Calculations on GeSi (space group C2/m) with r2SCAN yield a shortest Si–Si bond length of 2.33 Å and a nearest-neighbour Ge–Si distance of 2.37 Å.
With r2SCAN, we obtain for TaCr₃Ga₂C₂ (space group P3m1, trigonal) a nearest-neighbour Cr–C distance of 1.98 Å, a nearest-neighbour Ta–C distance of 2.19 Å and a nearest-neighbour Cr–Ga distance of 2.70 Å.
Calculations on Pd₂Au (space group C2/c, monoclinic) with r2SCAN yield a shortest Pd–Pd bond length of 2.77 Å and a nearest-neighbour Pd–Au distance of 2.79 Å.
With r2SCAN, we obtain for PdCuGa₆ (space group C2/m, monoclinic) a nearest-neighbour Cu–Ga distance of 2.53 Å, a shortest Ga–Ga bond length of 2.53 Å and a nearest-neighbour Pd–Ga distance of 2.54 Å.
Calculations on LaMgZnIn (space group F-43m, cubic) with r2SCAN yield a nearest-neighbour La–In distance of 3.17 Å and a nearest-neighbour Mg–Zn distance of 3.17 Å.
Calculations on Ag₄ZnAl (space group Cmmm, orthorhombic) with r2SCAN yield a nearest-neighbour Ag–Al distance of 2.71 Å and a nearest-neighbour Ag–Zn distance of 2.71 Å.
Calculations on Ti₂Mn₂IrPtAl₂ (space group P-4m2, tetragonal) with r2SCAN yield a nearest-neighbour Ti–Ir distance of 2.58 Å, a nearest-neighbour Ti–Mn distance of 2.58 Å, a nearest-neighbour Mn–Al distance of 2.60 Å and a nearest-neighbour Pt–Al distance of 2.67 Å.
Calculations on VFeCoRh (space group I-4m2, tetragonal) with r2SCAN yield a nearest-neighbour Co–Rh distance of 2.59 Å and a nearest-neighbour V–Fe distance of 2.59 Å.
Calculations on TmPdAs (space group Pnma) with r2SCAN yield a nearest-neighbour Pd–As distance of 2.59 Å and a nearest-neighbour Tm–As distance of 2.86 Å.
With r2SCAN, we obtain for Ca₂Pt₄Ga₃Ge (space group P-4m2, tetragonal) a nearest-neighbour Pt–Ga distance of 2.48 Å, a nearest-neighbour Pt–Ge distance of 2.52 Å and a nearest-neighbour Ca–Pt distance of 3.20 Å.
Calculations on Ba₃Sn₄Bi₄ (space group Immm, orthorhombic) with r2SCAN+rVV10 yield a nearest-neighbour Sn–Bi distance of 2.98 Å and a nearest-neighbour Ba–Bi distance of 3.68 Å.
Calculations on K3La2BiTe6 (space group C2/m) with r2SCAN+rVV10 yield a nearest-neighbour Bi–Te distance of 3.17 Å, a nearest-neighbour La–Te distance of 3.23 Å and a nearest-neighbour K–Te distance of 3.50 Å.
With r2SCAN, we obtain for Mn₂VSe₄ (space group C2/m, monoclinic) a nearest-neighbour V–Se distance of 2.54 Å and a nearest-neighbour Mn–Se distance of 2.56 Å.
With r2SCAN, we obtain for Hf₂TiRh₄As₄ (space group Pm, monoclinic) a nearest-neighbour Rh–As distance of 2.42 Å, a nearest-neighbour Ti–As distance of 2.55 Å, a nearest-neighbour Hf–Rh distance of 2.79 Å and a nearest-neighbour Hf–As distance of 2.81 Å.
With r2SCAN, we obtain for PaP (space group Fm-3m, cubic) a nearest-neighbour Pa–P distance of 2.81 Å.
With r2SCAN, we obtain for Li₄Mn₃HfS₈ (space group R-3m, rhombohedral) a nearest-neighbour Mn–S distance of 2.46 Å, a nearest-neighbour Hf–S distance of 2.53 Å and a nearest-neighbour Li–S distance of 2.61 Å.